Simulation summary

PbAt2 (P63mc) | mBEEF | conduction-band effective mass: 0.24 m_0